PBEsol run on ilmenite-type LiNbO3(0001), d_slab = 9.4 Å finished: mean distance to the nearest neighbour = 1.913 Å, distance between the film's outermost nuclei = 7.697 Å, shortest distance between two atoms = 1.879 Å
PBE run on ordered KCl0.5Br0.5(11-20) [#166], d_slab = 4.6 Å finished: mean distance to the nearest neighbour = 3.037 Å, distance between the film's outermost nuclei = 2.516 Å, shortest distance between two atoms = 2.993 Å
PBE run on gamma-TiCu(101) [#129], d_slab = 13.8 Å finished: mean distance to the nearest neighbour = 2.587 Å, distance between the film's outermost nuclei = 12.86 Å, shortest distance between two atoms = 2.490 Å
r2SCAN run on Mg3Zn2CdTe6 [P31m], (10-10) surface, 20.1 Å film finished: mean distance to the nearest neighbour = 2.691 Å, distance between the film's outermost nuclei = 18.49 Å, shortest distance between two atoms = 2.571 Å
PBEsol run on SnS [Pnma], (010) surface, 6.0 Å film finished: mean distance to the nearest neighbour = 2.494 Å, distance between the film's outermost nuclei = 3.694 Å, shortest distance between two atoms = 2.421 Å
r2SCAN run on antifluorite K2S(111), d_slab = 8.6 Å finished: mean distance to the nearest neighbour = 3.203 Å, distance between the film's outermost nuclei = 6.388 Å, shortest distance between two atoms = 3.198 Å
PBE run on ZrTiN(100) [#31], d_slab = 6.4 Å finished: mean distance to the nearest neighbour = 2.045 Å, distance between the film's outermost nuclei = 4.716 Å, shortest distance between two atoms = 1.919 Å
PBEsol run on LuNi2B2C [I4/mmm], (100) surface, 3.4 Å film finished: mean distance to the nearest neighbour = 1.794 Å, distance between the film's outermost nuclei = 2.042 Å, shortest distance between two atoms = 1.477 Å
r2SCAN run on BiSbO2Br2, isolated sheet finished: mean distance to the nearest neighbour = 2.529 Å, height between the outermost atoms = 5.756 Å, lattice constant a = 5.438 Å, lattice constant b = 5.457 Å, mean distance from Bi to its 4 nearest neighbours = 2.391 Å, mean distance from Sb to its 4 nearest neighbours = 2.191 Å
r2SCAN run on ordered ZnS0.75Se0.25(11-20) [#156], d_slab = 7.7 Å finished: mean distance to the nearest neighbour = 2.289 Å, distance between the film's outermost nuclei = 6.418 Å, shortest distance between two atoms = 2.239 Å
PBEsol run on HfTi5N6(100) [#12], d_slab = 4.5 Å finished: mean distance to the nearest neighbour = 2.050 Å, distance between the film's outermost nuclei = 2.996 Å, shortest distance between two atoms = 1.991 Å
PBEsol run on ScGaZnO4(11-20) [#160], d_slab = 8.2 Å finished: mean distance to the nearest neighbour = 1.926 Å, distance between the film's outermost nuclei = 6.775 Å, shortest distance between two atoms = 1.851 Å